Computed values

Formula; Space group; Case; Theory; Density of states within about 0.2 eV of the Fermi level [states/eV per atom]; Spin polarisation near the Fermi level [%]; Largest spin moment on one atom [μB]
TiZrVSe6; R3; on the lattice of TiZrSnSe6; rVV10; 0.663; 82.64; 1.392